First-principles data

Crystal; Case; Functional; Remark; Mean energy of the majority-spin V d level in the conduction band relative to the VBM [eV]; Minimum energy of the spin-majority V d level in the CB, measured from the valence band maximum [eV]; top of the majority-spin V d level in the conduction band above the valence band edge [eV]; Filling of the majority-spin V d level in the conduction band [%]; Percentage of the majority-spin V d level in the conduction band residing on V [%]
diamond-structure Ge (Fd-3m) in which V replaces 1.56% of the atoms (N_V = 6.8×10²⁰ cm⁻³); periodic array of neutral dopants, at the undoped r2SCAN lattice, no spin-orbit coupling, conduction band edge taken at L; LAK on r2SCAN geometries; not checked against measurements; 1.22; 0.89; 1.60; 0.0; 48